Simulation summary

An O atom (neighbours Zn at 1.95 Å (which has 4 O), Zn at 2.02 Å (4 O), Zn at 2.02 Å (4 O), Zn at 2.07 Å (4 O)) in amorphous gallium-zinc oxide (1:5 Ga:Zn) (defect-free, quenched sample 1, 1 eV broadening, energy scale calibrated to ZnO's measured peak) was studied in LAK with a full core hole on r2SCAN geometries (remark: not checked against measurements; a learned potential made the glass), where its cross section at the 1st of 3 maxima in the O K-edge NEXAFS spectrum equals 0.90 Mb, its cross section at the 2nd of 3 maxima in the O K-edge NEXAFS equals 1.08 Mb and its photoabsorption cross-section σ at the 3rd of 3 O K-edge peaks equals 0.40 Mb.
An O atom (neighbours Zn at 2.03 Å (which has 4 O), Zn at 2.09 Å (4 O), In at 2.10 Å (6 O), In at 2.20 Å (6 O)) in amorphous indium gallium zinc oxide with an atomic ratio of In:Ga:Zn = 4:2:3 (defect-free, quenched sample 5, 1 eV broadening, energy scale calibrated to ZnO's measured peak) was studied in LAK with a full core hole on r2SCAN geometries (remark: not checked against measurements; a learned potential made the glass), where its cross section at the 1st of 2 maxima in the O K-edge NEXAFS spectrum equals 0.93 Mb and its cross section at the 2nd of 2 maxima in the O K-edge NEXAFS equals 0.94 Mb.
An O atom (of a hydroxyl; neighbours In at 2.18 Å (which has 5 O), In at 2.26 Å (6 O), In at 2.26 Å (6 O); H at 1.032 Å; 1.03 Å from the defect) at interstitial H (charge +1; as a hydroxyl; nearest metals In at 2.4 Å, Zn at 2.5 Å, In at 2.6 Å, In at 2.7 Å and In at 3.0 Å) in amorphous indium gallium zinc oxide with an atomic ratio of In:Ga:Zn = 5:1:6 (1 eV broadening, energy scale calibrated to ZnO's measured peak) was studied in r2SCAN with a full core hole (remark: not checked against measurements; a learned potential made the glass), where its cross section at the 1st of 4 maxima in the O K-edge NEXAFS spectrum equals 0.58 Mb, its cross section at the 2nd of 4 maxima in the O K-edge NEXAFS equals 0.64 Mb, its photoabsorption cross-section σ at the 3rd of 4 O K-edge peaks equals 1.19 Mb and its O K-edge absorption cross section at the 4th of 4 peaks equals 0.40 Mb.
Within LAK with a full core hole on r2SCAN geometries, an O atom (neighbours Ga at 1.81 Å (which has 4 O), In at 2.05 Å (5 O), In at 2.13 Å (6 O)) in a-InGaZnO4 model prepared by cooling at 3 K/ps (defect-free, quenched sample 7, 1 eV broadening, energy scale calibrated to ZnO's measured peak) (remark: not checked against measurements; a learned potential made the glass) is found to have a cross section at the 1st of 2 maxima in the O K-edge NEXAFS spectrum of 1.18 Mb and a cross section at the 2nd of 2 maxima in the O K-edge NEXAFS of 0.71 Mb.
Within r2SCAN with half a core hole, an O atom (neighbours Ga at 1.85 Å (which has 4 O), Ga at 1.88 Å (5 O), In at 2.14 Å (5 O)) in amorphous indium gallium zinc oxide with an atomic ratio of In:Ga:Zn = 2:3:1 (defect-free, quenched sample 2, rearranged to a lower form, 1 eV broadening, energy scale calibrated to ZnO's measured peak) (remark: not checked against measurements; a learned potential made the glass) is found to have a cross section at the 1st of 3 maxima in the O K-edge NEXAFS spectrum of 0.84 Mb, a cross section at the 2nd of 3 maxima in the O K-edge NEXAFS of 1.09 Mb and a photoabsorption cross-section σ at the 3rd of 3 O K-edge peaks of 0.44 Mb.
An O atom (neighbours In at 2.09 Å (which has 6 O), In at 2.16 Å (5 O), In at 2.18 Å (5 O), In at 2.26 Å (7 O)) in amorphous indium gallium zinc oxide with an atomic ratio of In:Ga:Zn = 4:1:1 (defect-free, quenched sample 7, rearranged to a lower form, 1 eV broadening, energy scale calibrated to ZnO's measured peak) was studied in r2SCAN with a full core hole (remark: not checked against measurements; a learned potential made the glass), where its cross section at the 1st of 2 maxima in the O K-edge NEXAFS spectrum equals 0.90 Mb and its cross section at the 2nd of 2 maxima in the O K-edge NEXAFS equals 1.17 Mb.
An O atom (neighbours Zn at 1.98 Å (which has 4 O), In at 2.19 Å (5 O), In at 2.30 Å (4 O), In at 2.34 Å (6 O); 3.65 Å from the defect) at an O vacancy (charge 0; the missing O was bonded to 2 In and 2 Zn; nearest metals Zn at 1.5 Å, In at 1.9 Å, In at 2.0 Å, Zn at 2.9 Å and Zn at 3.5 Å) in amorphous indium gallium zinc oxide with an atomic ratio of In:Ga:Zn = 5:1:3 (1 eV broadening, energy scale calibrated to ZnO's measured peak) was studied in r2SCAN with a full core hole (remark: not checked against measurements; a learned potential made the glass; the structure isn't a minimum in HSE06), where its cross section at the 1st of 3 maxima in the O K-edge NEXAFS spectrum equals 0.89 Mb, its cross section at the 2nd of 3 maxima in the O K-edge NEXAFS equals 0.85 Mb and its photoabsorption cross-section σ at the 3rd of 3 O K-edge peaks equals 0.43 Mb.
Within r2SCAN with a full core hole, an O atom (neighbours In at 2.14 Å (which has 6 O), In at 2.14 Å (5 O), Zn at 2.15 Å (5 O), In at 2.25 Å (6 O)) in amorphous In-Zn oxide (In:Zn = 5:1) (defect-free, quenched sample 6, 1 eV broadening, energy scale calibrated to ZnO's measured peak) (remark: not checked against measurements; a learned potential made the glass) is found to have a cross section at the 1st of 3 maxima in the O K-edge NEXAFS spectrum of 0.97 Mb, a cross section at the 2nd of 3 maxima in the O K-edge NEXAFS of 0.79 Mb and a photoabsorption cross-section σ at the 3rd of 3 O K-edge peaks of 0.34 Mb.
Within r2SCAN with a full core hole, an O atom (neighbours Ga at 1.83 Å (which has 4 O), In at 2.11 Å (5 O), Zn at 2.18 Å (4 O), In at 2.33 Å (6 O); 1.65 Å from the defect) at an O vacancy (charge +2; the missing O was bonded to 1 In, 2 Ga and 1 Zn; nearest metals Zn at 2.2 Å, Ga at 2.3 Å, Ga at 2.4 Å, In at 2.5 Å and Zn at 3.4 Å) in amorphous indium gallium zinc oxide with an atomic ratio of In:Ga:Zn = 3:1:2 (1 eV broadening, energy scale calibrated to ZnO's measured peak) (remark: not checked against measurements; a learned potential made the glass) is found to have a cross section at the 1st of 3 maxima in the O K-edge NEXAFS spectrum of 1.04 Mb, a cross section at the 2nd of 3 maxima in the O K-edge NEXAFS of 0.99 Mb and a photoabsorption cross-section σ at the 3rd of 3 O K-edge peaks of 0.42 Mb.
An O atom (neighbours Ga at 1.84 Å (which has 4 O), Ga at 1.96 Å (5 O), In at 2.12 Å (5 O)) in amorphous indium-gallium oxide (1:5 In:Ga) (defect-free, quenched sample 7, 1 eV broadening, energy scale calibrated to ZnO's measured peak) was studied in r2SCAN with half a core hole (remark: not checked against measurements; a learned potential made the glass), where its cross section at the 1st of 3 maxima in the O K-edge NEXAFS spectrum equals 1.07 Mb, its cross section at the 2nd of 3 maxima in the O K-edge NEXAFS equals 0.91 Mb and its photoabsorption cross-section σ at the 3rd of 3 O K-edge peaks equals 0.87 Mb.
Within r2SCAN with a full core hole, an O atom (of a hydroxyl; neighbours Zn at 1.96 Å (which has 4 O), In at 2.30 Å (6 O), In at 2.30 Å (5 O); H at 0.975 Å; 0.98 Å from the defect) at interstitial H (charge +1; as a hydroxyl; nearest metals In at 2.6 Å, Zn at 2.6 Å, In at 2.7 Å, In at 2.7 Å and In at 3.0 Å) in amorphous indium-zinc oxide (2:1 In:Zn) (1 eV broadening, energy scale calibrated to ZnO's measured peak) (remark: not checked against measurements; a learned potential made the glass; includes a lasting rearrangement of the glass) is found to have a cross section at the 1st of 4 maxima in the O K-edge NEXAFS spectrum of 1.31 Mb, a cross section at the 2nd of 4 maxima in the O K-edge NEXAFS of 0.76 Mb, a photoabsorption cross-section σ at the 3rd of 4 O K-edge peaks of 0.62 Mb and an O K-edge absorption cross section at the 4th of 4 peaks of 0.45 Mb.
An O atom (neighbours Ga at 1.88 Å (which has 4 O), Ga at 1.95 Å (5 O), In at 2.09 Å (5 O)) in amorphous indium-gallium oxide (1:1 In:Ga) (defect-free, quenched sample 5, 1 eV broadening, energy scale calibrated to ZnO's measured peak) was studied in LAK with a full core hole on r2SCAN geometries (remark: not checked against measurements; a learned potential made the glass), where its cross section at the 1st of 3 maxima in the O K-edge NEXAFS spectrum equals 1.30 Mb, its cross section at the 2nd of 3 maxima in the O K-edge NEXAFS equals 0.57 Mb and its photoabsorption cross-section σ at the 3rd of 3 O K-edge peaks equals 0.59 Mb.
An O atom (neighbours Ga at 1.82 Å (which has 4 O), Ga at 1.91 Å (4 O), Ga at 2.00 Å (5 O)) in amorphous Ga2O3 (defect-free, quenched sample 5, 1 eV broadening, energy scale calibrated to ZnO's measured peak) was studied in r2SCAN with a full core hole (remark: not checked against measurements; a learned potential made the glass), where its cross section at the 1st of 3 maxima in the O K-edge NEXAFS spectrum equals 1.23 Mb, its cross section at the 2nd of 3 maxima in the O K-edge NEXAFS equals 0.97 Mb and its photoabsorption cross-section σ at the 3rd of 3 O K-edge peaks equals 0.58 Mb.
An O atom (of a hydroxyl; neighbours Ga at 1.99 Å (which has 6 O), In at 2.21 Å (5 O), In at 2.51 Å (6 O); H at 0.982 Å; 0.98 Å from the defect) at interstitial H (charge +1; as a hydroxyl; nearest metals Ga at 2.4 Å, In at 2.6 Å, In at 2.7 Å, Zn at 2.8 Å and In at 3.0 Å) in amorphous In-Ga-Zn oxide (In:Ga:Zn = 3:1:1) (1 eV broadening, energy scale calibrated to ZnO's measured peak) was studied in r2SCAN with a full core hole (remark: not checked against measurements; a learned potential made the glass), where its cross section at the 1st of 2 maxima in the O K-edge NEXAFS spectrum equals 1.29 Mb and its cross section at the 2nd of 2 maxima in the O K-edge NEXAFS equals 0.98 Mb.
Within LAK with a full core hole on r2SCAN geometries, an O atom (of a hydroxyl; neighbours Zn at 2.01 Å (which has 4 O), Zn at 2.02 Å (4 O), Zn at 2.04 Å (4 O); H at 0.979 Å; 0.98 Å from the defect) at interstitial H (charge +1; as a hydroxyl; nearest metals Zn at 2.5 Å, Zn at 2.5 Å, In at 2.7 Å, Zn at 2.7 Å and In at 3.0 Å) in amorphous indium gallium zinc oxide with an atomic ratio of In:Ga:Zn = 2:1:3 (1 eV broadening, energy scale calibrated to ZnO's measured peak) (remark: not checked against measurements; a learned potential made the glass) is found to have a cross section at the 1st of 2 maxima in the O K-edge NEXAFS spectrum of 1.51 Mb and a cross section at the 2nd of 2 maxima in the O K-edge NEXAFS of 1.49 Mb.
An O atom (of a hydroxyl; neighbours In at 2.01 Å (which has 5 O), In at 2.16 Å (6 O), In at 2.49 Å (5 O); H at 1.043 Å; 1.04 Å from the defect) at interstitial H (charge +1; as a hydroxyl; nearest metals In at 2.5 Å, In at 2.6 Å, In at 2.6 Å, In at 2.7 Å and In at 3.2 Å) in amorphous indium gallium zinc oxide with an atomic ratio of In:Ga:Zn = 10:1:1 (1 eV broadening, energy scale calibrated to ZnO's measured peak) was studied in r2SCAN with half a core hole (remark: not checked against measurements; a learned potential made the glass), where its cross section at the 1st of 2 maxima in the O K-edge NEXAFS spectrum equals 0.68 Mb and its cross section at the 2nd of 2 maxima in the O K-edge NEXAFS equals 1.27 Mb.
Within r2SCAN with a full core hole, an O atom (neighbours Ga at 1.82 Å (which has 4 O), Zn at 1.94 Å (4 O), In at 2.08 Å (5 O)) in amorphous indium gallium zinc oxide with an atomic ratio of In:Ga:Zn = 1:3:2 (defect-free, quenched sample 5, 1 eV broadening, energy scale calibrated to ZnO's measured peak) (remark: not checked against measurements; a learned potential made the glass) is found to have an oxygen K-shell absorption cross-section σ at the spectrum's only peak of 1.18 Mb.
An O atom (neighbours Zn at 1.90 Å (which has 4 O), Zn at 2.01 Å (4 O), Zn at 2.02 Å (4 O), In at 2.08 Å (5 O); 2.39 Å from the defect) at an O vacancy (charge +2; the missing O was bonded to 2 In and 2 Zn; nearest metals Zn at 2.1 Å, Zn at 2.5 Å, In at 2.5 Å, Zn at 2.9 Å and In at 2.9 Å) in amorphous In-Zn oxide (In:Zn = 1:3) (1 eV broadening, energy scale calibrated to ZnO's measured peak) was studied in LAK with a full core hole on r2SCAN geometries (remark: not checked against measurements; a learned potential made the glass; includes a lasting rearrangement of the glass), where its cross section at the 1st of 3 maxima in the O K-edge NEXAFS spectrum equals 0.80 Mb, its cross section at the 2nd of 3 maxima in the O K-edge NEXAFS equals 0.89 Mb and its photoabsorption cross-section σ at the 3rd of 3 O K-edge peaks equals 0.47 Mb.
Within LAK with a full core hole on r2SCAN geometries, an O atom (neighbours Ga at 1.81 Å (which has 4 O), Zn at 1.93 Å (4 O), Zn at 1.93 Å (4 O)) in amorphous Ga-Zn oxide (Ga:Zn = 2:1) (defect-free, quenched sample 6, 1 eV broadening, energy scale calibrated to ZnO's measured peak) (remark: not checked against measurements; a learned potential made the glass) is found to have an oxygen K-shell absorption cross-section σ at the spectrum's only peak of 1.08 Mb.
An O atom (neighbours In at 2.04 Å (which has 5 O), In at 2.12 Å (6 O), In at 2.21 Å (6 O)) in amorphous indium-gallium oxide (3:1 In:Ga) (defect-free, quenched sample 8, 1 eV broadening, energy scale calibrated to ZnO's measured peak) was studied in r2SCAN with a full core hole (remark: not checked against measurements; a learned potential made the glass), where its cross section at the 1st of 3 maxima in the O K-edge NEXAFS spectrum equals 0.74 Mb, its cross section at the 2nd of 3 maxima in the O K-edge NEXAFS equals 0.91 Mb and its photoabsorption cross-section σ at the 3rd of 3 O K-edge peaks equals 0.42 Mb.
Within r2SCAN with a full core hole, an O atom (of a hydroxyl; neighbours Ga at 1.87 Å (which has 4 O), Ga at 1.94 Å (5 O); H at 0.990 Å; 0.99 Å from the defect) at interstitial H (charge +1; as a hydroxyl; nearest metals Zn at 2.3 Å, Ga at 2.4 Å, Zn at 2.5 Å, Ga at 2.6 Å and Zn at 3.1 Å) in amorphous indium gallium zinc oxide with an atomic ratio of In:Ga:Zn = 1:1:4 (1 eV broadening, energy scale calibrated to ZnO's measured peak) (remark: not checked against measurements; a learned potential made the glass; includes a lasting rearrangement of the glass) is found to have an oxygen K-shell absorption cross-section σ at the spectrum's only peak of 1.29 Mb.
Within LAK with a full core hole on r2SCAN geometries, an O atom (neighbours Ga at 1.92 Å (which has 5 O), In at 2.09 Å (5 O), In at 2.16 Å (6 O), In at 2.47 Å (5 O); 3.69 Å from the defect) at an O vacancy (charge +2; the missing O was bonded to 2 In and 2 Ga; nearest metals In at 2.2 Å, Ga at 2.2 Å, Ga at 2.3 Å, In at 2.4 Å and In at 3.0 Å) in amorphous indium gallium zinc oxide with an atomic ratio of In:Ga:Zn = 3:2:1 (1 eV broadening, energy scale calibrated to ZnO's measured peak) (remark: not checked against measurements; a learned potential made the glass; includes a lasting rearrangement of the glass) is found to have a cross section at the 1st of 4 maxima in the O K-edge NEXAFS spectrum of 0.61 Mb, a cross section at the 2nd of 4 maxima in the O K-edge NEXAFS of 0.96 Mb, a photoabsorption cross-section σ at the 3rd of 4 O K-edge peaks of 1.00 Mb and an O K-edge absorption cross section at the 4th of 4 peaks of 0.39 Mb.
Within r2SCAN with a full core hole, an O atom (of a hydroxyl; neighbours Zn at 2.06 Å (which has 4 O), In at 2.20 Å (6 O), In at 2.32 Å (6 O); H at 0.983 Å; 0.98 Å from the defect) at interstitial H (charge +1; as a hydroxyl; nearest metals Zn at 2.4 Å, Ga at 2.4 Å, In at 2.6 Å, In at 2.6 Å and In at 2.7 Å) in amorphous indium gallium zinc oxide with an atomic ratio of In:Ga:Zn = 1:2:1 (1 eV broadening, energy scale calibrated to ZnO's measured peak) (remark: not checked against measurements; a learned potential made the glass) is found to have a cross section at the 1st of 2 maxima in the O K-edge NEXAFS spectrum of 1.33 Mb and a cross section at the 2nd of 2 maxima in the O K-edge NEXAFS of 1.16 Mb.
An O atom (neighbours Ga at 1.89 Å (which has 5 O), Zn at 2.07 Å (5 O), Zn at 2.09 Å (4 O), In at 2.14 Å (5 O)) in amorphous In-Ga-Zn oxide (In:Ga:Zn = 2:1:1) (defect-free, quenched sample 6, 1 eV broadening, energy scale calibrated to ZnO's measured peak) was studied in r2SCAN with a full core hole (remark: not checked against measurements; a learned potential made the glass), where its cross section at the 1st of 2 maxima in the O K-edge NEXAFS spectrum equals 1.20 Mb and its cross section at the 2nd of 2 maxima in the O K-edge NEXAFS equals 0.96 Mb.
An O atom (neighbours Ga at 1.93 Å (which has 5 O), Zn at 2.00 Å (4 O), In at 2.10 Å (5 O)) in amorphous In-Ga-Zn oxide (In:Ga:Zn = 2:1:2) (defect-free, quenched sample 7, 1 eV broadening, energy scale calibrated to ZnO's measured peak) was studied in r2SCAN with half a core hole (remark: not checked against measurements; a learned potential made the glass), where its cross section at the 1st of 3 maxima in the O K-edge NEXAFS spectrum equals 0.95 Mb, its cross section at the 2nd of 3 maxima in the O K-edge NEXAFS equals 0.95 Mb and its photoabsorption cross-section σ at the 3rd of 3 O K-edge peaks equals 0.74 Mb.
Within r2SCAN with a full core hole, an O atom (neighbours Ga at 1.89 Å (which has 4 O), Ga at 1.93 Å (4 O), In at 2.17 Å (5 O), In at 2.56 Å (5 O); 1.69 Å from the defect) at an O vacancy (charge +2; the missing O was bonded to 3 In and 1 Ga; nearest metals In at 2.1 Å, Ga at 2.1 Å, In at 2.4 Å, In at 2.7 Å and Ga at 3.1 Å) in amorphous In-Ga oxide (In:Ga = 2:1) (1 eV broadening, energy scale calibrated to ZnO's measured peak) (remark: not checked against measurements; a learned potential made the glass) is found to have a cross section at the 1st of 3 maxima in the O K-edge NEXAFS spectrum of 1.54 Mb, a cross section at the 2nd of 3 maxima in the O K-edge NEXAFS of 0.90 Mb and a photoabsorption cross-section σ at the 3rd of 3 O K-edge peaks of 0.53 Mb.
Within r2SCAN with half a core hole, an O atom (neighbours Ga at 1.82 Å (which has 4 O), Ga at 1.84 Å (4 O), Zn at 1.97 Å (4 O)) in amorphous indium gallium zinc oxide with an atomic ratio of In:Ga:Zn = 1:3:6 (defect-free, quenched sample 6, 1 eV broadening, energy scale calibrated to ZnO's measured peak) (remark: not checked against measurements; a learned potential made the glass) is found to have a cross section at the 1st of 2 maxima in the O K-edge NEXAFS spectrum of 1.54 Mb and a cross section at the 2nd of 2 maxima in the O K-edge NEXAFS of 0.44 Mb.
An O atom (neighbours Ga at 1.94 Å (which has 4 O), Zn at 2.01 Å (4 O), Zn at 2.04 Å (4 O), Ga at 2.14 Å (4 O); 2.61 Å from the defect) at an O vacancy (charge 0; the missing O was bonded to 3 Ga; nearest metals Ga at 1.6 Å, Ga at 1.7 Å, Ga at 2.4 Å, Zn at 3.0 Å and Zn at 3.4 Å) in amorphous gallium-zinc oxide (1:1 Ga:Zn) (1 eV broadening, energy scale calibrated to ZnO's measured peak) was studied in r2SCAN with a full core hole (remark: not checked against measurements; a learned potential made the glass), where its cross section at the 1st of 2 maxima in the O K-edge NEXAFS spectrum equals 1.53 Mb and its cross section at the 2nd of 2 maxima in the O K-edge NEXAFS equals 0.64 Mb.
Within r2SCAN with a full core hole, an O atom (neighbours Ga at 1.84 Å (which has 4 O), Ga at 1.86 Å (4 O), Ga at 2.05 Å (5 O), In at 2.50 Å (7 O)) in amorphous indium gallium zinc oxide with an atomic ratio of In:Ga:Zn = 1:4:1 (defect-free, quenched sample 5, 1 eV broadening, energy scale calibrated to ZnO's measured peak) (remark: not checked against measurements; a learned potential made the glass) is found to have a cross section at the 1st of 2 maxima in the O K-edge NEXAFS spectrum of 1.76 Mb and a cross section at the 2nd of 2 maxima in the O K-edge NEXAFS of 0.65 Mb.
Within LAK with a full core hole on r2SCAN geometries, an O atom (neighbours Ga at 1.84 Å (which has 4 O), Ga at 1.84 Å (4 O), Zn at 1.96 Å (4 O)) in amorphous gallium-zinc oxide (1:2 Ga:Zn) (defect-free, quenched sample 1, 1 eV broadening, energy scale calibrated to ZnO's measured peak) (remark: not checked against measurements; a learned potential made the glass) is found to have an oxygen K-shell absorption cross-section σ at the spectrum's only peak of 1.19 Mb.
An O atom (neighbours Zn at 1.95 Å (which has 4 O), Zn at 2.01 Å (4 O), Zn at 2.01 Å (4 O), In at 2.19 Å (5 O)) in amorphous indium-zinc oxide (1:5 In:Zn) (defect-free, quenched sample 2, 1 eV broadening, energy scale calibrated to ZnO's measured peak) was studied in r2SCAN with half a core hole (remark: not checked against measurements; a learned potential made the glass), where its cross section at the 1st of 4 maxima in the O K-edge NEXAFS spectrum equals 0.94 Mb, its cross section at the 2nd of 4 maxima in the O K-edge NEXAFS equals 1.14 Mb, its photoabsorption cross-section σ at the 3rd of 4 O K-edge peaks equals 0.64 Mb and its O K-edge absorption cross section at the 4th of 4 peaks equals 0.51 Mb.
The mean spectrum of 8 random O atoms in amorphous indium-gallium oxide (1:2 In:Ga) (defect-free, quenched sample 5, 1 eV broadening, energy scale calibrated to ZnO's measured peak) was studied in r2SCAN with half a core hole (remark: not checked against measurements; a learned potential made the glass), where its cross section at the 1st of 2 maxima in the O K-edge NEXAFS spectrum equals 0.94 Mb and its cross section at the 2nd of 2 maxima in the O K-edge NEXAFS equals 0.93 Mb.